Relaxed structures from a DFT study of these cases:
- Ca on Ga's site with added H near the interface of Al2O3 on GaN(0001)
- Ca on Ga's site near the interface of Al2O3 on GaN(0001)

They can include metastable forms and reference structures, such as a clean host or a free molecule. Learned potentials proposed many of the starting structures, and made any amorphous part.

A periodic cell (Al52CaGa74H5N75O79), relaxed in r2SCAN:
286
Lattice="11.4785 0 0 -0.4415 11.47 0 -0.3313 -0.3754 23.6772" pbc="T T T"
N 7.865 5.498 0.027
N 0.796 10.087 0.027
N 8.745 2.46 0.098
N 2.531 4.01 0.052
N 10.954 4.785 0.104
N 6.969 8.553 0.138
N 6.551 0.171 0.205
N 0.34 1.687 0.177
N 4.757 6.266 0.155
N 1.687 7.067 0.235
N 3.912 9.364 0.177
N 10.051 7.834 0.288
N 9.163 10.892 0.277
Ga 5.174 1.483 0.642
Ga 2.164 2.2 0.672
Ga 7.361 3.739 0.663
Ga 4.319 4.469 0.725
Ga 2.548 10.622 0.729
Ga 8.306 0.735 0.838
Ga 10.479 3.011 0.754
Ga 1.226 5.245 0.772
Ga 9.581 6.003 0.79
Ga 6.562 6.751 0.762
Ga 3.487 7.57 0.799
Ga 0.348 8.36 0.83
Ga 5.678 9.83 0.808
Ga 10.975 11.337 0.792
Ga 8.688 9.085 0.873
N 5.211 1.445 2.624
N 2.126 2.21 2.641
N 10.508 2.977 2.705
N 7.407 3.731 2.661
N 4.324 4.494 2.683
N 1.228 5.268 2.712
N 9.619 6.013 2.736
N 6.541 6.789 2.718
N 3.447 7.556 2.729
N 5.662 9.857 2.74
N 2.545 10.614 2.69
N 10.966 11.378 2.736
N 8.297 0.698 2.762
N 0.363 8.338 2.764
N 8.729 9.093 2.79
Ga 6.519 0.184 3.349
Ga 3.459 0.933 3.277
Ga 0.365 1.709 3.327
Ga 5.65 3.216 3.309
Ga 2.562 3.995 3.31
Ga 7.849 5.502 3.348
Ga 4.774 6.275 3.341
Ga 3.885 9.348 3.342
Ga 8.735 2.487 3.361
Ga 10.949 4.753 3.375
Ga 1.685 7.042 3.37
Ga 10.061 7.803 3.37
Ga 6.965 8.57 3.393
Ga 0.804 10.115 3.419
Ga 9.182 10.885 3.379
N 3.476 0.936 5.215
N 6.53 0.174 5.298
N 0.383 1.727 5.29
N 8.753 2.469 5.324
N 5.654 3.227 5.27
N 2.564 4.016 5.264
N 10.947 4.75 5.334
N 7.855 5.516 5.298
N 4.774 6.291 5.295
N 1.683 7.028 5.306
N 10.055 7.799 5.307
N 6.98 8.583 5.333
N 3.894 9.335 5.28
N 9.181 10.881 5.319
N 0.79 10.115 5.382
Ga 2.184 2.219 5.813
Ga 5.213 1.447 5.926
Ga 7.411 3.742 5.932
Ga 4.331 4.507 5.905
Ga 6.539 6.795 5.939
Ga 3.437 7.564 5.935
Ga 5.647 9.86 5.948
Ga 2.605 10.639 5.93
Ga 11.372 -0.037 5.96
Ga 8.292 0.677 5.953
Ga 10.523 2.966 5.972
Ga 1.232 5.259 5.972
Ga 9.612 6.025 5.963
Ga 0.342 8.279 5.971
Ga 8.759 9.087 5.955
N 2.326 2.2 7.787
N 2.786 10.688 7.807
N 11.211 0.082 7.866
N 8.258 0.679 7.911
N 5.249 1.484 7.872
H 1.454 1.688 7.88
N 10.448 3.012 7.949
N 7.381 3.763 7.884
N 4.302 4.51 7.856
N 1.215 5.192 7.948
N 9.564 5.993 7.913
N 6.533 6.805 7.888
N 3.422 7.561 7.89
N 0.294 8.068 7.855
N 8.777 9.067 7.913
N 5.687 9.858 7.896
Ga 6.508 0.187 8.546
Ga 8.642 2.475 8.53
Ga 5.627 3.251 8.5
Ga 2.574 3.979 8.538
Ga 4.762 6.298 8.481
Ga 6.996 8.593 8.513
Ga 3.91 9.352 8.517
Ga 3.563 0.891 8.571
Ga 10.887 4.777 8.593
Ga 7.822 5.526 8.562
Ga 1.67 7.002 8.56
Ga 10.064 7.74 8.582
Ca 0.802 10.091 8.624
Ga 9.121 10.852 8.564
Ga -0.174 1.612 8.873
N 5.614 3.245 10.43
N 4.771 6.307 10.409
N 6.988 8.654 10.449
N 6.47 0.242 10.501
N 3.379 0.901 10.529
N 8.723 2.449 10.478
N 2.581 3.947 10.494
N 7.799 5.524 10.529
N 10.063 7.74 10.55
N 3.845 9.368 10.474
N 9.21 10.879 10.531
N 10.86 4.745 10.573
N 1.69 7.005 10.564
N 0.272 1.628 10.717
N 0.792 9.983 10.866
Ga 1.216 5.202 11.016
Ga 7.368 3.717 11.058
Ga 4.361 4.547 11.068
Ga 6.498 6.863 11.077
Ga 3.478 7.581 11.078
Ga 8.772 9.094 11.101
Ga 5.624 9.91 11.055
Ga 8.261 0.658 11.181
Ga 5.128 1.511 11.173
Ga 2.107 2.189 11.196
Ga 10.418 2.972 11.226
Ga 9.517 6.026 11.288
Ga 0.335 8.206 11.32
Ga 2.53 10.583 11.28
Ga -0.54 11.215 11.433
H 8.302 0.62 12.714
O 1.094 5.017 12.849
O 6.588 7.383 12.842
O 4.766 1.939 12.947
O 7.304 3.362 12.878
O 4.759 4.77 12.913
O 3.89 7.513 12.883
O 9.079 8.972 12.94
O 5.341 9.997 12.876
O 1.82 2.432 13.035
O 10.37 3.01 13.131
O 9.029 6.129 13.152
O 0.202 7.829 13.22
O 2.569 10.854 13.158
O -0.333 10.781 13.251
Al 8.146 7.677 13.676
Al 5.595 3.302 13.751
Al 0.509 3.585 13.811
Al 5.304 8.384 13.808
Al 8.688 2.9 13.932
Al 4.036 6.072 13.906
Al 0.839 6.364 13.964
Al 4.188 10.89 13.954
Al 10.561 9.201 14.131
Al 1.14 11.132 14.385
Al 2.852 2.385 14.508
O 8.656 1.311 14.766
O 2.444 6.183 14.754
O -0.285 5.226 14.852
Al 9.342 5.737 14.932
O 6.966 8.621 14.863
O 5.532 0.484 15.018
O 4.132 3.574 15.004
O 4.278 9.421 14.984
O 5.082 6.851 15.066
O 9.628 7.628 15.123
O 6.674 2.972 15.217
O 8.967 4.026 15.209
O 0.453 0.769 15.287
O 3.045 0.758 15.261
O 1.38 3.141 15.347
O 0.715 9.591 15.264
O 9.435 10.246 15.287
Al 10.17 0.506 15.393
Al 7.025 1.167 15.604
O 7.529 5.947 15.679
Al 7.941 9.644 15.969
Al 6.495 7.32 16.136
Al 7.448 4.229 16.3
Al 4.489 0.859 16.511
Al 2.454 6.514 16.491
O 7.214 11.088 16.577
Al 0.64 2.017 16.667
Al 4.322 3.961 16.733
Al -0.129 5.127 16.654
Al 4.09 9.178 16.674
O 10.312 1.531 16.829
O 0.752 6.611 16.828
O 2.63 8.221 16.858
Al 0.967 9.008 16.903
O 9.745 5.839 16.984
Al 9.595 7.621 17.04
O 7.949 8.275 17.107
O 6.142 1.465 17.213
O 3.799 2.375 17.307
O 5.904 4.522 17.367
O 3.202 5.215 17.412
O 5.332 8.06 17.358
O 0.09 3.626 17.517
O 10.749 8.898 17.456
O 3.989 10.768 17.472
O 8.487 3.84 17.787
Al 9.496 2.456 18.045
Al 7.112 0.371 18.09
O 1.494 1.429 18.173
O 1.547 9.838 18.471
Al 9.057 5.372 18.714
O 8.471 1.176 18.767
Al 3.294 2.322 18.998
O 9.682 7.224 19.029
Al 5.072 7.68 19.07
Al 10.267 9.313 19.131
Al 1.532 -0.028 19.204
Al 5.886 4.639 19.199
O 5.899 10.795 19.269
O -0.634 11.031 19.306
Al 0.314 3.469 19.377
O 2.146 3.689 19.388
Al 2.919 5.334 19.375
O 4.64 6.013 19.412
O 1.655 6.647 19.439
O 3.746 8.813 19.432
O 8.679 10.131 19.357
Al 4.088 10.651 19.371
O 10.537 2.217 19.485
O 10.701 4.964 19.466
O 3.393 0.594 19.602
Al 9.858 0.506 19.678
O 4.816 3.267 19.675
O 7.524 5.219 19.706
Al 1.94 8.449 19.653
Al -0.207 6.674 19.833
O 6.503 8.094 19.936
Al 7.113 9.688 19.866
O 0.111 8.507 20.09
O 1.579 -0.288 21.134
O 6.735 2.078 21.33
O 0.526 3.609 21.305
O 3.036 5.159 21.3
O 3.978 10.621 21.326
O 9.328 0.635 21.41
O 3.401 2.284 21.533
Al 5.246 2.937 21.548
O 5.803 4.774 21.523
O 2.04 8.642 21.471
O 8.955 3.859 21.568
Al 7.599 5.135 21.648
O 10.789 6.322 21.568
O 7.242 9.761 21.634
Al 3.163 0.454 21.67
O 8.025 6.921 21.722
O 4.834 7.643 21.732
O 10.022 9.265 21.734
Al 2.233 3.648 21.835
Al 0.475 9.587 21.764
Al 8.347 2.135 21.891
Al 10.603 4.517 21.899
Al 6.636 8.069 21.883
Al 4.479 5.899 21.975
Al 3.667 9 22.003
Al 9.629 7.529 22.142
Al 8.765 10.482 22.138
H -0.021 1.286 22.833
H 6.262 -0.238 22.862
H 1.349 6.726 22.892
N 3.098 0.509 23.638
N 5.268 2.866 23.626

A periodic cell (Al52CaGa74H5N75O79), relaxed in r2SCAN:
286
Lattice="11.4785 0 0 -0.4415 11.47 0 -0.3313 -0.3754 23.6772" pbc="T T T"
N 7.858 5.498 0.028
N 0.79 10.088 0.03
N 8.736 2.459 0.097
N 2.523 4.008 0.067
N 10.949 4.787 0.106
N 6.961 8.552 0.139
N 6.539 0.173 0.212
N 0.331 1.687 0.175
N 4.749 6.262 0.154
N 1.68 7.062 0.238
N 3.903 9.366 0.185
N 10.044 7.832 0.283
N 9.151 10.889 0.277
Ga 5.161 1.485 0.655
Ga 2.153 2.198 0.68
Ga 7.353 3.739 0.662
Ga 4.309 4.468 0.738
Ga 2.539 10.626 0.736
Ga 8.296 0.736 0.836
Ga 10.47 3.012 0.752
Ga 1.218 5.242 0.785
Ga 9.574 6.002 0.789
Ga 6.553 6.749 0.761
Ga 3.48 7.567 0.797
Ga 0.34 8.356 0.823
Ga 5.673 9.83 0.809
Ga 10.963 11.338 0.787
Ga 8.681 9.082 0.87
N 5.191 1.446 2.643
N 2.108 2.209 2.645
N 10.497 2.977 2.702
N 7.396 3.731 2.661
N 4.306 4.49 2.701
N 1.224 5.261 2.725
N 9.61 6.012 2.735
N 6.53 6.786 2.72
N 3.439 7.553 2.731
N 5.658 9.857 2.744
N 2.536 10.621 2.709
N 10.95 11.377 2.731
N 8.281 0.697 2.761
N 0.353 8.329 2.759
N 8.721 9.09 2.787
Ga 3.434 0.955 3.3
Ga 0.351 1.708 3.335
Ga 5.642 3.22 3.316
Ga 2.546 3.978 3.346
Ga 7.841 5.498 3.35
Ga 4.764 6.27 3.347
Ga 3.882 9.342 3.329
Ga 6.506 0.187 3.355
Ga 8.726 2.486 3.359
Ga 10.939 4.752 3.376
Ga 1.676 7.037 3.372
Ga 10.051 7.799 3.37
Ga 6.961 8.564 3.391
Ga 0.779 10.108 3.395
Ga 9.167 10.884 3.376
N 6.507 0.179 5.31
N 3.431 0.958 5.256
N 0.349 1.716 5.282
N 8.74 2.468 5.316
N 5.648 3.233 5.278
N 2.543 3.979 5.307
N 10.942 4.756 5.328
N 7.849 5.513 5.3
N 4.763 6.286 5.303
N 1.678 7.025 5.31
N 10.048 7.799 5.308
N 6.977 8.576 5.333
N 3.888 9.335 5.279
N 9.16 10.877 5.312
N 0.762 10.1 5.369
Ga 2.551 10.626 5.794
Ga 5.193 1.47 5.926
Ga 7.413 3.74 5.944
Ga 4.314 4.498 5.918
Ga 6.535 6.788 5.945
Ga 3.432 7.557 5.934
Ga 5.658 9.852 5.937
Ga 11.342 -0.042 5.971
Ga 8.283 0.681 5.958
Ga 2.099 2.199 5.957
Ga 10.507 2.972 5.974
Ga 1.226 5.252 5.981
Ga 9.607 6.025 5.965
Ga 0.33 8.264 5.976
Ga 8.757 9.091 5.966
H 3.904 11.037 7.418
N 2.981 10.753 7.737
N 11.263 0.061 7.861
N 8.265 0.682 7.909
N 5.199 1.483 7.891
N 2.085 2.191 7.929
N 10.499 2.999 7.932
N 7.418 3.745 7.892
N 4.313 4.501 7.866
N 9.58 6.011 7.912
N 6.541 6.81 7.891
N 3.423 7.55 7.893
N 0.318 8.12 7.868
N 8.791 9.093 7.917
N 5.685 9.863 7.901
N 1.226 5.212 7.952
Ga 8.737 2.457 8.534
Ga 5.659 3.255 8.504
Ga 2.57 3.97 8.548
Ga 4.777 6.279 8.488
Ga 7.027 8.602 8.514
Ga 6.527 0.209 8.567
Ga 3.459 1.066 8.645
Ga 0.302 1.706 8.624
Ga 10.895 4.768 8.578
Ga 7.841 5.522 8.56
Ga 1.661 7.003 8.574
Ga 10.079 7.766 8.582
Ga 3.978 9.252 8.587
Ca 0.933 10.14 8.554
Ga 9.188 10.902 8.57
N 5.635 3.248 10.43
N 4.784 6.313 10.412
N 7.001 8.656 10.447
N 6.487 0.239 10.508
N 8.738 2.447 10.476
N 2.603 3.959 10.513
N 7.813 5.525 10.523
N 10.076 7.742 10.547
N 3.856 9.361 10.498
N 9.226 10.885 10.528
N 3.393 0.912 10.567
N 0.344 1.633 10.634
N 10.874 4.741 10.557
N 1.698 7.009 10.567
N 0.817 9.99 10.796
Ga 1.222 5.203 11.014
Ga 10.472 2.925 11.144
Ga 7.396 3.714 11.057
Ga 4.379 4.548 11.074
Ga 6.517 6.862 11.075
Ga 3.481 7.562 11.102
Ga 8.793 9.106 11.093
Ga 5.652 9.911 11.069
Ga 8.291 0.663 11.178
Ga 5.161 1.516 11.183
Ga 2.109 2.208 11.235
Ga 9.535 6.018 11.279
Ga 0.344 8.225 11.3
Ga 2.535 10.591 11.291
Ga -0.505 11.257 11.355
H 8.302 0.621 12.713
O 1.097 5.031 12.848
O 6.594 7.383 12.838
O 4.817 1.934 12.945
O 7.319 3.375 12.882
O 4.77 4.773 12.916
O 3.883 7.494 12.9
O 9.082 8.976 12.931
O 5.349 9.978 12.882
O 1.828 2.458 13.076
O 10.386 3.003 13.085
O 9.032 6.132 13.139
O 0.214 7.854 13.212
O -0.302 10.782 13.19
O 2.583 10.866 13.16
Al 5.603 3.311 13.748
Al 8.153 7.681 13.669
Al 0.489 3.601 13.804
Al 5.305 8.358 13.815
Al 8.723 2.897 13.893
Al 4.021 6.05 13.931
Al 0.83 6.377 13.958
Al 4.202 10.87 13.951
Al 10.569 9.226 14.094
Al 1.131 11.174 14.354
Al 2.809 2.432 14.578
O 8.642 1.325 14.76
O -0.306 5.231 14.831
O 2.423 6.195 14.774
Al 9.327 5.732 14.918
O 6.966 8.613 14.864
O 5.514 0.473 15.026
O 4.105 3.62 15.005
O 4.269 9.403 14.984
O 5.086 6.84 15.066
O 9.631 7.62 15.114
O 0.414 0.809 15.228
O 6.637 2.978 15.235
O 8.97 4.01 15.195
O 3.008 0.791 15.282
O 0.718 9.65 15.259
O 9.434 10.242 15.258
Al 10.14 0.501 15.382
O 1.327 3.181 15.387
Al 7.009 1.174 15.601
O 7.526 5.934 15.663
Al 7.945 9.638 15.964
Al 6.499 7.31 16.135
Al 7.454 4.219 16.299
Al 4.476 0.853 16.512
Al 2.413 6.495 16.52
Al -0.166 5.055 16.632
O 7.227 11.091 16.569
Al 0.602 1.984 16.665
Al 4.341 3.975 16.737
Al 4.066 9.157 16.673
O 10.297 1.44 16.863
O 0.739 6.485 16.907
O 2.579 8.22 16.859
Al 0.976 9.116 16.907
O 9.726 5.823 16.975
Al 9.615 7.608 17.024
O 7.961 8.266 17.1
O 6.13 1.449 17.216
O 3.802 2.387 17.296
O 5.916 4.533 17.379
O 3.226 5.224 17.427
O 5.32 8.049 17.354
O 10.769 8.894 17.446
O -0.034 3.555 17.529
O 3.966 10.756 17.463
O 8.487 3.822 17.786
Al 9.535 2.46 18.045
Al 7.125 0.374 18.088
O 1.49 1.415 18.152
O 1.554 9.868 18.487
Al 9.054 5.364 18.704
O 8.469 1.19 18.777
Al 3.288 2.33 18.983
O 9.692 7.226 19.016
Al 5.065 7.678 19.069
Al 10.259 9.299 19.124
Al 1.519 -0.014 19.221
Al 5.886 4.642 19.208
O 8.67 10.123 19.349
O 5.891 10.794 19.257
O -0.641 11.019 19.314
Al 0.298 3.462 19.395
O 2.123 3.688 19.358
Al 2.918 5.327 19.376
O 4.64 6.015 19.435
O 3.74 8.814 19.427
Al 4.078 10.655 19.361
O 10.542 2.196 19.517
O 10.694 4.957 19.473
O 1.667 6.649 19.461
O 3.388 0.608 19.604
Al 9.848 0.497 19.678
O 4.8 3.275 19.675
O 7.527 5.217 19.709
Al 1.937 8.45 19.654
Al -0.199 6.668 19.819
O 6.495 8.093 19.936
Al 7.103 9.688 19.862
O 0.111 8.507 20.084
O 1.571 -0.275 21.142
O 6.722 2.08 21.336
O 0.527 3.612 21.313
O 3.033 5.142 21.302
O 3.971 10.624 21.325
O 9.313 0.626 21.412
O 3.395 2.287 21.546
O 5.801 4.771 21.525
O 2.035 8.654 21.473
Al 5.234 2.939 21.55
O 8.952 3.857 21.573
Al 7.597 5.133 21.647
O 10.788 6.324 21.562
O 7.231 9.76 21.632
Al 3.159 0.459 21.673
O 8.019 6.922 21.722
O 4.824 7.646 21.739
O 10.016 9.265 21.733
Al 0.468 9.592 21.761
Al 8.34 2.132 21.886
Al 2.227 3.646 21.857
Al 10.599 4.521 21.899
Al 6.628 8.068 21.881
Al 4.474 5.898 21.969
Al 3.66 9.006 22.008
Al 9.626 7.527 22.136
Al 8.754 10.477 22.138
H -0.027 1.288 22.831
H 6.245 -0.232 22.868
H 1.339 6.713 22.895
N 3.089 0.51 23.646
N 5.257 2.867 23.637

A periodic cell (Al52CaGa74H5N75O79, charge +1, net moment 1 μB), relaxed in r2SCAN:
286
Lattice="11.4785 0 0 -0.4415 11.47 0 -0.3313 -0.3754 23.6772" pbc="T T T"
N 7.857 5.5 0.031
N 0.791 10.09 0.028
N 8.735 2.462 0.099
N 2.525 4.009 0.059
N 10.95 4.789 0.11
N 6.956 8.554 0.141
N 6.532 0.173 0.214
N 0.332 1.69 0.176
N 4.746 6.267 0.162
N 1.682 7.064 0.239
N 3.902 9.367 0.183
N 10.042 7.835 0.285
N 9.15 10.892 0.28
Ga 5.156 1.486 0.658
Ga 2.157 2.2 0.675
Ga 10.469 3.015 0.747
Ga 7.35 3.741 0.663
Ga 4.307 4.471 0.738
Ga 2.542 10.63 0.732
Ga 8.289 0.738 0.829
Ga 1.222 5.244 0.782
Ga 9.573 6.005 0.789
Ga 6.551 6.751 0.763
Ga 3.478 7.574 0.806
Ga 0.341 8.358 0.82
Ga 5.666 9.831 0.815
Ga 10.964 11.34 0.784
Ga 8.676 9.081 0.867
N 5.179 1.446 2.647
N 2.113 2.21 2.643
N 10.491 2.984 2.697
N 7.388 3.732 2.662
N 4.304 4.493 2.701
N 1.224 5.263 2.724
N 9.605 6.015 2.736
N 6.524 6.788 2.723
N 3.435 7.564 2.74
N 2.535 10.625 2.697
N 10.947 11.38 2.732
N 8.271 0.701 2.756
N 0.351 8.33 2.755
N 8.711 9.087 2.785
N 5.645 9.858 2.752
Ga 3.426 0.942 3.319
Ga 0.353 1.722 3.305
Ga 8.72 2.49 3.347
Ga 5.633 3.217 3.318
Ga 2.546 3.98 3.341
Ga 7.834 5.5 3.345
Ga 4.757 6.274 3.345
Ga 9.152 10.882 3.341
Ga 6.495 0.189 3.351
Ga 10.938 4.758 3.365
Ga 1.674 7.041 3.372
Ga 10.05 7.802 3.361
Ga 6.947 8.567 3.39
Ga 3.865 9.356 3.353
Ga 0.794 10.108 3.384
N 6.504 0.182 5.308
N 3.417 0.943 5.277
N 0.345 1.733 5.263
N 8.736 2.47 5.31
N 5.637 3.222 5.282
N 2.539 3.982 5.305
N 10.939 4.759 5.324
N 7.84 5.512 5.299
N 4.755 6.289 5.304
N 1.669 7.033 5.314
N 10.045 7.801 5.305
N 6.959 8.583 5.337
N 3.863 9.35 5.304
N 0.76 10.113 5.342
N 9.135 10.873 5.294
Ga 11.326 -0.043 5.794
Ga 8.27 0.686 5.931
Ga 5.173 1.448 5.936
Ga 2.105 2.203 5.949
Ga 10.5 2.981 5.95
Ga 7.398 3.736 5.932
Ga 4.312 4.499 5.911
Ga 9.6 6.023 5.945
Ga 6.525 6.789 5.935
Ga 3.425 7.566 5.936
Ga 8.742 9.077 5.939
Ga 5.628 9.865 5.941
Ga 1.225 5.257 5.967
Ga 0.33 8.293 5.963
Ga 2.55 10.633 5.956
H 0.427 11.271 7.624
N -0.102 0.07 7.805
N 8.326 0.658 7.896
N 5.197 1.457 7.89
N 2.111 2.184 7.929
N 10.5 2.986 7.922
N 7.409 3.723 7.887
N 4.321 4.511 7.862
N 1.229 5.193 7.949
N 9.567 5.982 7.901
N 6.543 6.809 7.887
N 3.423 7.572 7.9
N 0.298 8.087 7.856
N 8.795 9.076 7.904
N 5.662 9.871 7.898
N 2.612 10.663 7.869
Ga 6.525 0.198 8.53
Ga 8.734 2.454 8.522
Ga 5.639 3.233 8.49
Ga 2.595 3.957 8.536
Ga 7.823 5.504 8.546
Ga 4.77 6.302 8.478
Ga 1.676 6.978 8.535
Ga 6.997 8.604 8.497
Ga 3.882 9.379 8.506
Ga 9.193 10.851 8.535
Ga 3.451 0.913 8.574
Ga 0.346 1.789 8.622
Ga 10.899 4.764 8.563
Ga 10.058 7.718 8.56
Ca 0.832 9.87 8.984
N 5.634 3.251 10.418
N 4.787 6.324 10.406
N 7.014 8.664 10.435
N 6.503 0.242 10.486
N 8.745 2.445 10.464
N 2.611 3.971 10.507
N 10.881 4.748 10.547
N 7.815 5.521 10.515
N 10.091 7.741 10.545
N 3.831 9.385 10.482
N 9.271 10.873 10.485
N 3.395 0.902 10.559
N 0.352 1.65 10.625
N 1.689 7.041 10.566
Ga 7.391 3.709 11.046
Ga 1.232 5.205 11.01
Ga 5.651 9.913 11.036
Ga 8.289 0.665 11.149
Ga 10.463 2.949 11.142
Ga 4.39 4.557 11.064
Ga 6.522 6.865 11.062
Ga 3.495 7.583 11.086
Ga 8.799 9.098 11.093
Ga 5.165 1.521 11.158
Ga 2.146 2.217 11.224
N 0.806 9.989 11.204
Ga 9.526 6.001 11.278
Ga -0.133 -0.097 11.392
Ga 0.311 8.111 11.434
Ga 2.638 10.636 11.384
H 8.408 0.548 12.678
O 1.092 5.021 12.844
O 6.625 7.385 12.823
O 4.83 1.919 12.93
O 7.324 3.353 12.866
O 4.787 4.765 12.908
O 3.911 7.507 12.886
O 9.133 8.97 12.926
O 5.382 9.98 12.86
O 1.838 2.44 13.06
O 10.387 2.988 13.075
O 9.061 6.134 13.143
O -0.215 10.755 13.158
O 2.64 10.874 13.231
O 0.229 7.806 13.289
Al 5.608 3.296 13.744
Al 8.178 7.681 13.665
Al 0.493 3.579 13.798
Al 5.342 8.358 13.806
Al 8.719 2.901 13.894
Al 4.061 6.057 13.91
Al 0.862 6.325 14.013
Al 4.277 10.864 13.963
Al 10.582 9.169 14.172
Al 1.194 11.179 14.43
Al 2.821 2.424 14.568
O 8.633 1.322 14.741
O -0.291 5.193 14.844
O 2.476 6.161 14.76
O 6.998 8.617 14.847
Al 9.348 5.729 14.934
O 5.509 0.504 15.041
O 4.124 3.59 15.004
O 5.12 6.844 15.05
O 4.34 9.407 14.991
O 9.654 7.637 15.119
O 0.389 0.797 15.188
O 6.652 2.986 15.227
O 8.97 4.013 15.188
O 9.445 10.259 15.238
O 2.983 0.801 15.326
O 0.714 9.636 15.269
Al 10.121 0.522 15.399
O 1.343 3.16 15.362
Al 7.013 1.191 15.611
O 7.552 5.948 15.668
Al 7.958 9.648 15.957
Al 6.518 7.319 16.136
Al 7.456 4.229 16.296
Al 4.476 0.867 16.538
Al 2.463 6.512 16.497
O 7.244 11.104 16.561
Al 0.619 2.002 16.657
Al 4.341 3.972 16.738
Al -0.128 5.097 16.65
Al 4.103 9.171 16.679
O 10.304 1.504 16.839
O 0.757 6.581 16.787
O 2.625 8.23 16.83
Al 0.979 9.041 16.909
O 9.753 5.832 16.968
Al 9.61 7.613 17.051
O 7.965 8.28 17.093
O 6.144 1.459 17.225
O 3.811 2.393 17.322
O 5.919 4.539 17.369
O 3.214 5.22 17.417
O 5.341 8.046 17.354
O 10.759 8.903 17.447
O 0.051 3.598 17.524
O 3.985 10.763 17.468
O 8.496 3.837 17.779
Al 7.13 0.37 18.091
O 1.482 1.392 18.122
Al 9.517 2.463 18.055
O 1.552 9.841 18.474
Al 9.06 5.367 18.71
O 8.479 1.185 18.772
Al 3.334 2.34 19.025
O 9.687 7.222 19.009
Al 5.073 7.677 19.072
Al 10.268 9.318 19.128
Al 1.531 -0.022 19.197
Al 5.895 4.649 19.205
O 8.676 10.129 19.348
O 5.901 10.79 19.258
O -0.634 11.028 19.31
Al 0.315 3.47 19.388
O 2.146 3.681 19.375
Al 2.919 5.333 19.377
O 4.641 6.012 19.418
O 1.654 6.648 19.425
O 3.744 8.81 19.419
Al 4.088 10.651 19.371
O 10.549 2.211 19.5
O 10.705 4.966 19.458
O 3.393 0.602 19.593
Al 9.861 0.506 19.686
O 4.831 3.276 19.683
O 7.533 5.219 19.709
Al 1.94 8.448 19.657
Al -0.206 6.674 19.832
O 6.503 8.092 19.937
Al 7.112 9.687 19.867
O 0.108 8.505 20.085
O 1.58 -0.285 21.129
O 6.73 2.078 21.338
O 0.528 3.621 21.307
O 3.033 5.157 21.298
O 3.973 10.62 21.321
O 9.324 0.633 21.414
O 3.4 2.289 21.525
O 5.803 4.779 21.53
O 2.037 8.643 21.471
Al 5.247 2.943 21.562
O 8.955 3.86 21.572
O 10.782 6.324 21.563
O 7.237 9.761 21.635
Al 3.16 0.457 21.67
Al 7.599 5.138 21.653
O 8.02 6.925 21.724
O 4.826 7.645 21.734
O 10.019 9.268 21.733
Al 2.231 3.651 21.846
Al 0.472 9.593 21.762
Al 8.344 2.136 21.891
Al 10.601 4.521 21.907
Al 6.628 8.07 21.885
Al 4.474 5.901 21.98
Al 3.661 9.003 22.01
Al 9.624 7.532 22.14
Al 8.759 10.482 22.14
H -0.025 1.291 22.831
H 6.234 -0.233 22.87
H 1.349 6.717 22.896
N 3.09 0.513 23.637
N 5.256 2.868 23.637
